Calculated properties

hydroxylated monoclinic HfO2(-111), with 2.3 terminal OH and 2.3 bridging OH per nm², surface Hf atom (bonded to 6 O, and to N of the adsorbate; 2.0 Å below the adsorbate-free surface's top heavy atom) beside intact adsorbed SiH2(NMe2)2, coverage 0.76 per nm²; r2SCAN ΔSCF on r2SCAN+rVV10 geometries (remark: its lab check passed, but had no case like this; its calibration, in a metal, may not carry over; a bond of the surface opens; less sure for a transition metal in a compound); Hf 4f7/2 BE (vs. E_vac of the adsorbate-free surface, one-point calibration to experiment) 21.70 eV